DFT results

We ran r²SCAN on cubic Ir2TaMg (Fm-3m) and found that its total magnetic moment per atom is 0.23 μ_B/atom.
When the (010) surface of orthorhombic In2NiCa (Cmcm) is calculated with r²SCAN, the r²SCAN adsorption energy E_ads of molecularly adsorbed H2O is -0.84 eV.
We ran r²SCAN on the (001) surface of orthorhombic Sn3InY2 (Amm2) and found that its surface energy per unit area is 0.76 J/m².
We ran r²SCAN on the H(i) defect in triclinic In6Cd3Mg2 (P-1) and found that its H–host binding energy for a single guest atom is -0.44 eV, its lattice volume expansion due to a single hydrogen interstitial is 4.8 Å3 and its change in total magnetization of the cell upon insertion of one H atom is 0.00 Bohr magnetons.
When orthorhombic CuSr2O3 (Immm) is calculated with r²SCAN+U+rVV10, the ρ_calc is 5.54 g/cm³ and the ΔE vs. competing phases is -37 meV atom⁻¹.
We ran r²SCAN+rVV10 on hexagonal Cd4CaO5 (P-6m2) and found that its formation energy from the elements is -1.63 eV atom⁻¹.
When NiGeF6 (R-3) is calculated with r²SCAN+U, the ρ_calc is 4.43 g/cm³ and the ΔE vs. competing phases is -92 meV atom⁻¹.
When tetragonal InZr2Sc (P4/mmm) is calculated with r²SCAN, the mean atomic volume is 22.5 Å³ per atom.
We ran r²SCAN on orthorhombic HfGd2S5 (Pnma) and found that its mean atomic volume is 20.6 Å³ per atom.
We ran the RPA on formation and cohesion (on r²SCAN's orbitals) on orthorhombic IrNb (Pmma) and found that its ΔEf^RPA is -0.57 eV atom⁻¹ and its E_coh (RPA) is 7.67 eV atom⁻¹.
We ran r²SCAN+U on triclinic CoCu7Y24O48 (P-1) and found that its formation energy from the elements is -3.14 eV atom⁻¹.
When tetragonal VInO4 (I-4) is calculated with r²SCAN+rVV10, the total magnetic moment per atom is 0.00 μ_B/atom.
We ran r²SCAN+U on the (100) surface of triclinic V2CuO6 (P-1) and found that its surface energy per unit area is 0.55 J/m².
We ran an optimally tuned hybrid (PBE-based, with a spin-orbit correction) on triclinic AuSeO3 (P-1) and found that its calculated direct–fundamental bandgap difference (optimally tuned hybrid functional) is 0.19 eV.
When the P(O) defect in cuprite (Cu2O) is calculated with the study of a defect in HSE06 (with r²SCAN's lattice and size correction), the HSE06 donor ionization energy is 2.00 eV, the defect acceptor charge transition level (CTL) relative to EV from the HSE06 hybrid functional is 0.70 eV and the deepest defect level from the nearest band edge (HSE06) is 0.70 eV.
When ThCoGa (P-62m) is calculated with r²SCAN, the formation energy from the elements is -0.44 eV atom⁻¹.